compound, system, theory, remark, result
5-layer stack of BN in Ab Bc Cb Bc Cb stacking, "stacking notation starts at the bottom, capitals mark anions", DFT-LDA, not checked against measurements, lattice constant (fixed at the lone layer's) 2.489 Å; electrostatic potential step (vacuum above minus below) 150.1 mV; out-of-plane 2D polarization (positive upward) 1.329 pC/m
"hydroxylated monoclinic HfO2(001), with 7.6 bridging OH per nm², after replacing 7.6 OH per nm² by Cl", "reaction OH(surface) + HCl(g) → Cl(surface) + H2O(g), cell area 1.05 nm²", r2SCAN+rVV10, not checked against measurements, mean reaction energy (from zero up to this coverage) 0.14 eV; mean reaction energy (from 5.7 per nm² up to this coverage) 0.31 eV